Calculated properties

| Compound | Space group | System | Functional | Ionization potential [eV] | lab value |
|---|---|---|---|---|---|
| In₂TlO₄ | Fd3̄m, no. 227 | (111)-oriented surface | r2SCAN meta-GGA | 5.3 | - |
| Ti₂Zn₃O₇ | Cmc2₁, no. 36 | (100)-oriented surface | r2SCAN meta-GGA | 6.5 | - |
| MoTh₂O₅ | I4/m, no. 87 | (121)-oriented surface | r2SCAN meta-GGA | 3.2 | - |
| Ba2AgScO4 | P4/mmm | (110) surface | r2SCAN meta-GGA | 4.9 | - |
| Ga₄Sc₂O₉ | P3̄c1, no. 165 | (112̄0)-oriented surface | r2SCAN meta-GGA | 6.2 | - |
| CuI (copper(I) iodide) | Cmcm, no. 63 | (010)-oriented surface | r2SCAN+rVV10 | 4.9 | CuI (F-43m): ionisation energy 6 eV (photoemission threshold) |
| 8H-zinc sulfide | - | (112̄0)-oriented surface | r2SCAN meta-GGA | 6.4 | ZnS (phase not stated): ionisation energy 7.5 eV |
| Al₃ScC₃ | Pnma, no. 62 | (011)-oriented surface | r2SCAN+rVV10 | 4.1 | - |
| iridarsenite (iridium diarsenide) | - | (100)-oriented surface | r2SCAN+rVV10 | 5.3 | - |
| CsTiO₄H₃ | R3̄m, no. 166 | (0001)-oriented surface | r2SCAN meta-GGA | 6.0 | - |
| ZnMgS₂ | P4̄m2, no. 115 | (112)-oriented surface | r2SCAN meta-GGA | 6.5 | - |
| Zn2Sn3Ta2O13 | P-1 | (001) surface | r2SCAN meta-GGA | 6.6 | - |